crystal & space group & system & method & result \\
\hline
BaPtV2O8 & P-3 & at 300 K & r²SCAN & κL along a 2.5 W m-1 K-1; lattice thermal conductivity κl in the b direction 2.5 W m-1 K-1; lattice part of the thermal conductivity along c 2.0 W m-1 K-1 \\
cubic CrSbS & #198 & at 600 K & r²SCAN & κL 5.6 W m-1 K-1; isotopically pure κph 5.6 W m-1 K-1; lattice contribution to the thermal conductivity with 100 nm grains 3.6 W m-1 K-1; thermal diffusivity of the lattice 2.8 mm²/s; heat capacity at constant volume (Cv) 2.02 MJ/(m³ K); Cv-weighted anharmonic phonon linewidth as % of frequency 1.3 \\
tetragonal PrZnSbO & #129 & at 600 K & r²SCAN & κL along a 2.1 W m-1 K-1; lattice thermal conductivity κl in the b direction 2.1 W m-1 K-1; lattice part of the thermal conductivity along c 0.87 W m-1 K-1 \\
orthorhombic Ca4BiNTe & #63 & at 300 K & r²SCAN+rVV10 & κL 3.4 W m-1 K-1; isotopically pure κph 3.4 W m-1 K-1; lattice contribution to the thermal conductivity with 100 nm grains 2.1 W m-1 K-1; thermal diffusivity of the lattice 2.3 mm²/s; heat capacity at constant volume (Cv) 1.46 MJ/(m³ K); Cv-weighted anharmonic phonon linewidth as % of frequency 2.2 \\
orthorhombic ordered Sr0.5Ca1.5Si & #26 & at 300 K & r²SCAN & κL along a 1.8 W m-1 K-1; lattice thermal conductivity κl in the b direction 1.6 W m-1 K-1; lattice part of the thermal conductivity along c 1.7 W m-1 K-1 \\
ErMoO4Cl & C2/m & at 300 K & r²SCAN & κL 1.8 W m-1 K-1; isotopically pure κph 1.8 W m-1 K-1; lattice contribution to the thermal conductivity with 100 nm grains 1.6 W m-1 K-1; thermal diffusivity of the lattice 0.94 mm²/s; heat capacity at constant volume (Cv) 1.94 MJ/(m³ K); Cv-weighted anharmonic phonon linewidth as % of frequency 4.9 \\
Nd3AgSiSe7 & P63 & at 300 K & r²SCAN+rVV10 & κL 1.7 W m-1 K-1; isotopically pure κph 1.7 W m-1 K-1; lattice contribution to the thermal conductivity with 100 nm grains 1.3 W m-1 K-1; thermal diffusivity of the lattice 1.0 mm²/s; heat capacity at constant volume (Cv) 1.59 MJ/(m³ K); Cv-weighted anharmonic phonon linewidth as % of frequency 1.4 \\
monoclinic ordered Sr0.5Ca0.5SnTe2 & #10 & at 300 K & r²SCAN+rVV10 & κL along a 1.5 W m-1 K-1; lattice thermal conductivity κl in the b direction 1.5 W m-1 K-1; lattice part of the thermal conductivity along c 1.4 W m-1 K-1 \\